Zn₃Hg₂MgS₆ (Pmm2, #25) (at 2 GPa) was studied in evGW0@r2SCAN, where its calculated energy band gap equals 2.26 eV.

Within BLYP, Ni3AgPb2Bi (Cm) is found to have a calculated energy band gap of 0.00 eV.

Within GGA-PBEsol, In₃S₄ (Fd3̄m, #227) (+1% uniaxial strain along [001], other dimensions held) is found to have a calculated energy band gap of 0.00 eV.

LiF₅ (I4₁/amd, #141) was studied in PBE0, where its calculated energy band gap equals 2.60 eV.

Al₄Pt₃ (R3̄m, #166) was studied in vdW-DF-C09, where its calculated energy band gap equals 0.00 eV.

Ni₂Ag₂TeO₆ (C2/m, #12) was studied in HSE (remark: doubtful), where its calculated energy band gap equals 1.29 eV.

Within RS-DDH, Cs2Rb2Ag2PAs (Pm) is found to have a calculated energy band gap of 1.88 eV.

Within HSE, SbInO3 (Pnma) is found to have a calculated energy band gap of 2.87 eV.